compound  system  functional  remark  initial-state oxygen 1s core-electron binding energy minus its mean value in the film without defects [eV]  ΔEB(O 1s, initial state) with respect to the same site in the defect-free cell [eV]
amorphous InGaZnO4 of low density (5.53 g/cm³)  O atom (bonded to 1 In, 1 Ga and 2 Zn; 2.30 Å from the defect) at an O vacancy (charge +2; the missing O was bonded to 3 Ga and 1 Zn; nearest metals Ga at 2.1 Å, Zn at 2.3 Å, Ga at 2.4 Å, Ga at 2.4 Å and Ga at 3.1 Å)  r2SCAN  not checked against measurements; a learned potential made the glass; without the cell's charged background, about 0.2 eV higher per unit of positive charge; with the core hole its sign may differ  0.46  0.54
amorphous multicomponent oxide with In, Ga and Zn cations in a mole ratio of 4:2:3  O atom (bonded to 3 In; to 4 In without the defect; 2.59 Å from the defect) at interstitial H (charge -1; as a hydroxyl; nearest metals Zn at 2.4 Å, In at 2.6 Å, In at 2.6 Å, In at 3.0 Å and In at 3.0 Å)  r2SCAN  not checked against measurements; a learned potential made the glass; it may ionize in a larger cell; metals trap two of the electrons, and in HSE06 such forms are almost never as stable as charge +1; includes a lasting rearrangement of the glass; without the cell's charged background, about 0.2 eV higher per unit of positive charge; with the core hole its sign may differ  -0.41  -0.56
amorphous multicomponent oxide with In, Ga and Zn cations in a mole ratio of 3:2:1  O atom (bonded to 3 Ga; 1.96 Å from the defect) at interstitial H (charge +1; as a hydroxyl; nearest metals Ga at 2.4 Å, Ga at 2.7 Å, In at 2.8 Å, Ga at 3.1 Å and Ga at 3.4 Å)  r2SCAN  not checked against measurements; a learned potential made the glass; without the cell's charged background, about 0.2 eV higher per unit of positive charge; with the core hole its sign may differ  0.43  0.23
amorphous multicomponent oxide with In, Ga and Zn cations in a mole ratio of 5:1:3  O atom (bonded to 3 In and 1 Zn; 2.94 Å from the defect) at an O vacancy holding two H (charge +2; as one H on metal and a hydroxyl; the missing O was bonded to 2 In and 1 Zn; nearest metals In at 2.0 Å, In at 2.1 Å, Zn at 2.3 Å, In at 3.2 Å and Zn at 3.3 Å)  r2SCAN  not checked against measurements; a learned potential made the glass; without the cell's charged background, about 0.2 eV higher per unit of positive charge; with the core hole its sign may differ  -0.02  -0.10
amorphous multicomponent oxide with In, Ga and Zn cations in a mole ratio of 2:2:1  O atom (bonded to 1 Ga and 2 Zn; 3.76 Å from the defect) at interstitial H (charge +1; as a hydroxyl; nearest metals Zn at 2.4 Å, In at 2.4 Å, Zn at 2.6 Å, Ga at 2.7 Å and Zn at 2.9 Å)  r2SCAN  not checked against measurements; a learned potential made the glass; without the cell's charged background, about 0.2 eV higher per unit of positive charge; with the core hole its sign may differ  -0.41  0.06
amorphous In-Ga-Zn oxide (In:Ga:Zn = 1:3:2)  O atom (bonded to 2 In and 1 Ga; 2.78 Å from the defect) at interstitial H (charge +1; as a hydroxyl; nearest metals Ga at 2.4 Å, Ga at 2.5 Å, Ga at 2.5 Å, Ga at 2.7 Å and In at 3.2 Å)  r2SCAN  not checked against measurements; a learned potential made the glass; without the cell's charged background, about 0.2 eV higher per unit of positive charge; with the core hole its sign may differ  -0.13  0.18
amorphous multicomponent oxide with In, Ga and Zn cations in a mole ratio of 1:4:1  O atom (bonded to 2 Ga and 1 Zn; 3.28 Å from the defect) (the higher in shift of 2 such) at interstitial H (charge -1; as a hydroxyl; nearest metals Ga at 2.4 Å, Zn at 2.5 Å, Zn at 2.5 Å, Ga at 2.8 Å and In at 3.0 Å)  r2SCAN  not checked against measurements; a learned potential made the glass; it may ionize in a larger cell; metals trap two of the electrons, and in HSE06 such forms are almost never as stable as charge +1; without the cell's charged background, about 0.2 eV higher per unit of positive charge; with the core hole its sign may differ  -0.49  -0.13
amorphous indium-gallium oxide (3:1 In:Ga)  O atom (bonded to 2 In and 1 Ga; 2.58 Å from the defect) at an O vacancy holding two H (charge +2; as one H on metal and a hydroxyl; the missing O was bonded to 2 In and 2 Ga; nearest metals Ga at 2.0 Å, In at 2.2 Å, Ga at 2.2 Å, In at 2.7 Å and Ga at 3.4 Å)  r2SCAN  not checked against measurements; a learned potential made the glass; without the cell's charged background, about 0.2 eV higher per unit of positive charge; with the core hole its sign may differ  0.30  0.46
amorphous form of Ga₂O₃  O atom (bonded to 3 Ga; 3.54 Å from the defect) (the lower in shift of 2 such) at interstitial H (charge +1; as a hydroxyl; nearest metals Ga at 2.4 Å, Ga at 2.5 Å, Ga at 2.8 Å, Ga at 3.3 Å and Ga at 3.3 Å)  r2SCAN  not checked against measurements; a learned potential made the glass; includes a lasting rearrangement of the glass; without the cell's charged background, about 0.2 eV higher per unit of positive charge; with the core hole its sign may differ  -0.74  -0.18
amorphous indium-gallium oxide (1:5 In:Ga)  O atom (bonded to 3 Ga; 3.99 Å from the defect) at an O vacancy holding one H (charge +1; as H on metal; the missing O was bonded to 3 Ga; nearest metals Ga at 1.8 Å, Ga at 1.8 Å, Ga at 2.2 Å, Ga at 3.5 Å and Ga at 3.9 Å)  r2SCAN  not checked against measurements; a learned potential made the glass; without the cell's charged background, about 0.2 eV higher per unit of positive charge; with the core hole its sign may differ  0.51  0.45
amorphous gallium-zinc oxide (5:1 Ga:Zn)  O atom (bonded to 3 Ga; 3.15 Å from the defect) at an O vacancy (charge +2; the missing O was bonded to 4 Ga; nearest metals Ga at 1.9 Å, Ga at 2.1 Å, Ga at 2.2 Å, Ga at 2.4 Å and Ga at 3.6 Å)  r2SCAN  not checked against measurements; a learned potential made the glass; without the cell's charged background, about 0.2 eV higher per unit of positive charge; with the core hole its sign may differ  -0.10  0.12
amorphous multicomponent oxide with In, Ga and Zn cations in a mole ratio of 2:1:2  O atom (bonded to 2 Ga and 1 Zn; 3.21 Å from the defect) at an O vacancy (charge 0; the missing O was bonded to 1 In, 1 Ga and 2 Zn; nearest metals Zn at 1.6 Å, Ga at 1.8 Å, Zn at 1.8 Å, In at 2.9 Å and Zn at 3.4 Å)  r2SCAN  not checked against measurements; a learned potential made the glass; with the core hole its sign may differ  0.28  0.04
amorphous indium-zinc oxide (1:5 In:Zn)  O atom (bonded to 4 Zn; 3.00 Å from the defect) at an O vacancy (charge +2; the missing O was bonded to 4 Zn; nearest metals Zn at 2.0 Å, Zn at 2.4 Å, Zn at 2.4 Å, Zn at 2.5 Å and Zn at 3.2 Å)  r2SCAN  not checked against measurements; a learned potential made the glass; includes a lasting rearrangement of the glass; without the cell's charged background, about 0.2 eV higher per unit of positive charge; with the core hole its sign may differ  0.53  0.51
amorphous multicomponent oxide with In, Ga and Zn cations in a mole ratio of 1:3:6  O atom (bonded to 1 In, 1 Ga and 2 Zn; 3.12 Å from the defect) at an O vacancy holding one H (charge +1; as H on metal; the missing O was bonded to 1 In and 2 Zn; nearest metals Zn at 1.9 Å, In at 2.1 Å, Zn at 2.4 Å, Zn at 3.0 Å and Zn at 3.0 Å)  r2SCAN  not checked against measurements; a learned potential made the glass; without the cell's charged background, about 0.2 eV higher per unit of positive charge; with the core hole its sign may differ  0.19  0.21
amorphous indium-zinc oxide (5:1 In:Zn)  O atom (bonded to 3 In and 1 Zn; 2.96 Å from the defect) at interstitial H (charge -1; as H on metal; nearest metals In at 1.9 Å, In at 2.0 Å, In at 2.7 Å, In at 2.9 Å and In at 3.4 Å)  r2SCAN  not checked against measurements; a learned potential made the glass; usually not the lowest form at this charge; includes a lasting rearrangement of the glass; without the cell's charged background, about 0.2 eV higher per unit of positive charge; with the core hole its sign may differ  0.35  0.03
amorphous In2O3  O atom (neighbours In at 2.09 Å (which has 6 O), In at 2.14 Å (5 O), In at 2.17 Å (6 O), In at 2.20 Å (5 O); 3.01 Å from the defect) at an O vacancy (charge 0; the missing O was bonded to 4 In; nearest metals In at 1.6 Å, In at 1.8 Å, In at 2.2 Å, In at 2.5 Å and In at 3.6 Å)  r2SCAN  not checked against measurements; a learned potential made the glass; with the core hole its sign may differ  -0.16  -0.65